Calculated properties

* tetragonal Sr4SSe3 (P4/mmm, No. 123): r2SCAN cell parameter a 4.398 Å, lattice parameter c 12.43 Å, ρ 4.277 g/cm³, mean nearest-neighbour distance 3.077 Å
* monoclinic Sr4BaO5 (C2/m, No. 12): r2SCAN cell parameter a 12.30 Å, unit-cell parameter b 3.698 Å, lattice parameter c 9.095 Å, ρ 5.243 g/cm³, mean nearest-neighbour distance 2.554 Å, conventional unit-cell parameter β 119.6 °
* orthorhombic Rh3V2 (Immm, No. 71), 8 GPa: r2SCAN cell parameter a 2.699 Å, unit-cell parameter b 3.532 Å, lattice parameter c 13.78 Å, ρ 10.38 g/cm³, mean nearest-neighbour distance 2.560 Å, distance from vanadium to the closest atom in its first coordination shell 2.536 Å
* SrCaZrPbO6 (R3), -1.6% uniaxial strain along [1-100]: r2SCAN cell parameter a 5.750 Å, lattice parameter c 14.48 Å, ρ 6.206 g/cm³, mean nearest-neighbour distance 2.157 Å, distance from calcium to the closest atom in its first coordination shell 2.364 Å, longest Ca–neighbour distance in the first coordination sphere 2.468 Å
* tetragonal TaKAs2 (I-42d, No. 122), biaxial ε∥ = +0.8%, (001) plane: HSE06 cell parameter a 7.179 Å, lattice parameter c 10.63 Å, ρ 4.484 g/cm³, mean nearest-neighbour distance 2.689 Å, distance from potassium to the closest atom in its first coordination shell 3.425 Å, longest K–neighbour distance in the first coordination sphere 3.425 Å
* Sn3GeO8 (P-4m2), at 5 GPa: r2SCAN cell parameter a 3.902 Å, lattice parameter c 9.825 Å, ρ 6.180 g/cm³, mean nearest-neighbour distance 1.963 Å, distance from oxygen to the closest atom in its first coordination shell 1.841 Å, longest O–neighbour distance in the first coordination sphere 2.086 Å
* trigonal Ga2InN2As (P3m1, No. 156), 15 GPa: r2SCAN cell parameter a 3.434 Å, lattice parameter c 8.592 Å, ρ 6.759 g/cm³, mean nearest-neighbour distance 1.989 Å, distance from arsenic to the closest atom in its first coordination shell 2.269 Å, longest As–neighbour distance in the first coordination sphere 2.509 Å
* RhCu (P4/nmm): r2SCAN cell parameter a 2.687 Å, lattice parameter c 7.074 Å, ρ 10.83 g/cm³, mean nearest-neighbour distance 2.561 Å